First-principles data

1. Ba2Cu(OH)6 (space group P21/c), (010) surface, ending in H over half a plane of O4H2 and BaH, from the bulk band edges: HSE06 electron affinity (EA) 1.56 eV
2. BeGeSb$_2$(101) surface (space group I-42d), terminated by half a plane of Sb, with Be beneath, from the bulk band edges: r²SCAN+rVV10 electron affinity (EA) 4.15 eV
3. CuBS$_2$(10-1) surface (space group P2$_1$), Cu-terminated, with S beneath, from the bulk band edges: HSE06 electron affinity (EA) 4.08 eV
4. Re$_3$S$_4$Br(011) surface (space group P2$_1$/c), Br-terminated, with S beneath, from the bulk band edges: HSE06 electron affinity (EA) 4.44 eV
5. BaInNbO5 (space group C2/c), (110) surface, ending in O over Ba, from the bulk band edges: r2SCAN electron affinity (EA) 2.47 eV
6. Mg$_2$SiO$_4$(10-10) surface (space group P-3m1), terminated by half a plane of Mg, with 2 O beneath, from the bulk band edges: r2SCAN electron affinity (EA) -2.01 eV
7. BiNbO4 (space group P-1), (010) surface, ending in 2 O over Bi, from the bulk band edges: HSE06 electron affinity (EA) 2.51 eV
8. La5Mo2O12 (space group P1), (010) surface, ending in O (out of 4 O) over LaMo2O4, from the bulk band edges: r²SCAN+U electron affinity (EA) 3.91 eV
9. PaK$_2$F$_7$(20-1) surface (space group C2/c), terminated by half a plane of F, with F beneath, from the bulk band edges: HSE06 electron affinity (EA) 3.44 eV
10. VSbO$_5$(11-1) surface (space group C2/c), terminated by half a plane of Sb, with O beneath, from the bulk band edges: HSE06 electron affinity (EA) 4.64 eV
11. MgCl$_2$O$_8$(001) surface (space group P2$_1$/c), terminated by half a plane of O, with half a plane of O, half a plane of Cl, half a plane of O, half a plane of O and Mg beneath, from the bulk band edges: HSE06 electron affinity (EA) 2.30 eV
12. NiSeO$_4$(001) surface (space group Cmcm), terminated by half a plane of Ni, with O beneath, from the bulk band edges: HSE06 electron affinity (EA) 3.31 eV
13. ordered Mg$_{0.2}$Zn$_{0.8}$S(10-10) surface (space group P3m1), Mg$_2$Zn$_3$S$_5$-terminated, with Zn$_5$S$_5$ beneath, from the bulk band edges: HSE06 electron affinity (EA) 3.07 eV
14. Y2SnSe4 (space group C2/m), (30-1) surface, ending in 2 Se over Y, from the bulk band edges: r²SCAN+rVV10 electron affinity (EA) 3.84 eV
15. AuAgSr$_2$O$_4$(010) surface (space group C2/m), AgAuO$_2$-terminated, with O beneath, from the bulk band edges: r2SCAN electron affinity (EA) 4.55 eV
16. GaMgF$_5$(001) surface (space group C222$_1$), terminated by half a plane of F, with F beneath, from the bulk band edges: HSE06 electron affinity (EA) 3.67 eV
17. Ga$_3$Li$_4$Si$_3$O$_{12}$Br(211) surface (space group P-43n), O-terminated, with O, half a plane of Li, Li (out of LiO) and GaSiO beneath, from the bulk band edges: HSE06 electron affinity (EA) 2.88 eV
18. NbNdO$_4$(010) surface (space group C2/c), terminated by 2 O, with Nd beneath, from the bulk band edges: r2SCAN (remark: 4f levels left out) electron affinity (EA) 3.08 eV
19. ordered Mg$_{0.25}$Zn$_{0.75}$S(011) surface (space group Pm), Zn$_2$S$_2$-terminated, with MgZnS$_2$ beneath, from the bulk band edges: r2SCAN electron affinity (EA) 3.69 eV
20. MoBaOF$_4$(010) surface (space group Pbcm), terminated by 3 F, with Ba beneath, from the bulk band edges: HSE06 electron affinity (EA) 3.20 eV
21. Mg2GeO4 (space group Fd-3m), (110) surface, ending in half a plane of MgO2 over MgGeO2, from the bulk band edges: HSE06 electron affinity (EA) 3.52 eV
22. ordered ZnTe$_{0.5}$S$_{0.5}$(010) surface (space group Cm), Zn$_2$TeS-terminated, with Zn$_2$TeS beneath, from the bulk band edges: r2SCAN electron affinity (EA) 3.78 eV
23. ilmenite-type SnMnO$_3$(01-12) surface (space group R-3), O-terminated, with O and Mn beneath, from the bulk band edges: r²SCAN+U electron affinity (EA) 3.94 eV
24. RuCa$_6$O$_8$(210) surface (space group Fm-3m), O-terminated, with Ca$_4$O$_2$ beneath, from the bulk band edges: r2SCAN electron affinity (EA) 1.76 eV
25. skutterudite Co$_2$Ge$_3$S$_3$(01-12) surface, Ge$_2$S$_2$-terminated, with Co$_2$GeS beneath, from the bulk band edges: HSE06 electron affinity (EA) 3.65 eV
26. AgPdZr2F11 (space group C2/m), (11-1) surface, ending in F over AgF and F, from the bulk band edges: HSE06 electron affinity (EA) 4.04 eV
27. Bi4SnS7 (space group P-3m1), (0001) surface, ending in S over Bi, S and Sn, from the bulk band edges: r²SCAN+rVV10 electron affinity (EA) 5.31 eV
28. ordered Mg$_{0.5}$Cd$_{0.5}$Te(11-3) surface (space group Cm), MgCdTe$_2$-terminated, with MgCdTe$_2$ beneath, from the bulk band edges: HSE06 electron affinity (EA) 3.67 eV
29. Mn$_4$OF$_6$(201) surface (space group P4$_2$/nmc), terminated by 3 F, with O, 3 F and 4 Mn beneath, from the bulk band edges: r²SCAN+U electron affinity (EA) 2.70 eV
30. Al2BiSb (space group I-42d), (110) surface, ending in Al2BiSb over Al2BiSb, from the bulk band edges: HSE06 electron affinity (EA) 3.61 eV
31. Ag$_2$BaGeSeS$_3$(11-1) surface (space group P1), Ag-terminated, with 2 S beneath, from the bulk band edges: HSE06 electron affinity (EA) 3.63 eV
32. double perovskite IrLa$_2$LiO$_6$(001) surface, terminated by 2 O, with LiIr beneath, from the bulk band edges: r2SCAN electron affinity (EA) 5.62 eV